Calculated properties

- GaPr3Se2 in #12: r2SCAN ρ_calc 6.37 g/cm3, E_compound − E_competing phases 37 meV atom⁻¹, density of states at the Fermi level 0.28 per eV per atom
- Bi2SnZn in #122: r2SCAN+rVV10 visible light transmission (VLT) at 10 nm film thickness 31 %, LSPR quality factor −ε′/ε″ (λ = 633 nm) 0.00, 633 nm reflectivity 40 %, ΔR between polarizations at 633 nm 2 points, color coordinate difference a* − b* 1.0
- GaZn7Ca2 in #115: r2SCAN ρph(300 K) along the best-conducting direction (r2SCAN, SOC-corrected where applicable) 13.86 μΩ cm
- Cu2TeS in #115: r2SCAN+rVV10 compression modulus 80 GPa
- V2ZrO4 in #65, temperature: 300, mass of: Zr, mass: 47.9: Boltzmann equation in r2SCAN+U, with Zr's mass set to 47.9 (remark: without scattering by spins) r2SCAN+U phonon thermal conductivity in the b direction at 300 K from the Boltzmann transport equation with one element's atomic mass changed 12.17 W m-1 K-1, κL along c at 300 K (r2SCAN+U BTE, modified mass for one element) 28.84 W m-1 K-1
- cubic Ti2C: r2SCAN ρ(300 K) for 8 nm × 8 nm wire (r2SCAN, SOC-corrected where applicable) 47.9 μΩ cm, τ_Drude (300 K, r2SCAN, SOC-corrected where applicable) 24.0 fs, phonon-limited resistivity at 77 K from the Ziman formula (r2SCAN, including any spin-orbit correction) 1.90 μΩ cm, bare plasma frequency from the r2SCAN functional, after any correction for spin-orbit effects 2.73 eV, temperature coefficient of the phonon-limited resistivity at 300 K (r2SCAN, with any spin-orbit correction) 0.445 % per K, resistivity anisotropy ρ_max/ρ_min (r2SCAN, with any spin-orbit correction) 1.00
- LiZrIn6 in P4/mmm, (201) surface: r2SCAN workfunction 4.1 eV
- KBePO4 in Pna21: TASK calculated Eg,dir^TASK − Eg,fund^TASK 0.00 eV
- YSb3S6 in #11: derived from AMSET without the carriers' screening of phonons (r2SCAN's bands fitted to HSE06's, with spin-orbit coupling), and from the phonons' Boltzmann equation (r2SCAN+rVV10) n-type zT_max at 600 K with κ_lat extrapolated from 300 K 0.211
- wurtzite-stannite CdCu2SiSe4: r2SCAN+rVV10 compression modulus 70 GPa
- ZnAs2 in P21/c: r2SCAN high-frequency dielectric constant ε∞ 11.45, minimum optical phonon frequency at q = 0 54 cm^-1, top of the phonon spectrum at Γ with the LO–TO correction applied 271 cm^-1, average frequency of the IR-active modes 150 cm^-1
- CrNa3F6 in #14: HSE06 calculated E_gap 6.0 eV
- Sr2Ga3Sn in P6/mmm: r2SCAN, from the optical spectrum plasma frequency of the conduction electrons 2.80 eV
- V2Mg3O8 in #64: HSE06 formation energy per atom -2.7 eV atom⁻¹
- FeNi7 in P4/mmm, transition: Curie: r2SCAN linear response mean-field Curie temperature from linear-response theory 1634 K, linear-response Curie–Weiss temperature ΘCW 1634 K, magnon bandwidth from linear-response theory 149 meV
- BeCdSn2P4 in I-4, temperature: 300: Boltzmann equation in PBEsol mean κL at 300 K (BTE, PBEsol) 18.07 W m-1 K-1, lowest directional κL at 300 K from the PBEsol phonon Boltzmann transport equation 16.59 W m-1 K-1, lattice thermal conductivity anisotropy κ_max/κ_min at 300 K (PBEsol, BTE) 1.13, mean relative phonon linewidth at 300 K (BTE, PBEsol) 0.64 %, κC/(κP + κC) at T = 300 K (PBEsol phonon BTE) 0.32 %